Compound, Symmetry, System, Theory, Remark, Result
cobalt, P6₃/mmc, "randomly located carbon interstitial defects (C_i), 3.1 defects per 100 lattice sites, initialized ferromagnetically, no phonons, orientationally averaged", LDA + Kubo-Greenwood on PBEsol geometries, not checked against measurements; the extrapolation to zero broadening is over 20% unsure; functionals differ widely on it, spin-resolved residual resistivity for spin aligned with the starting magnetization 19 uOhm cm; single-spin-channel residual resistivity ρ_0 (spin antiparallel to the initial magnetisation) 39 uOhm cm
cobalt monosilicide, P2₁3, "chemical (antisite) disorder, long-range order parameter 0.50, where 1 is ordered and 0 random, begun with parallel moments, atoms at rest, averaged over directions", PBEsol + Kubo-Greenwood, "not checked against measurements; the true value may be far higher, owing to localization; the lattice partly rebuilt itself on relaxing; a cell changed shape, which a film might not allow; not fully relaxed", spin-resolved residual resistivity for spin aligned with the starting magnetization 510 uOhm cm; single-spin-channel residual resistivity ρ_0 (spin antiparallel to the initial magnetisation) 530 uOhm cm
Co₈₀Si₂₀ as a non-crystalline solid, -, "melt-quenched, begun with parallel moments, atoms at rest", r2SCAN + Kubo-Greenwood on PBEsol geometries, the same calculation in PBEsol missed its lab check on glasses; this functional tends to overestimate metals' moments; a learned potential made the glass, residual resistivity of one spin channel alone (spin parallel to the starting moments) 150 μΩ cm; residual resistivity of one spin channel alone (spin antiparallel to the starting moments) 370 μΩ cm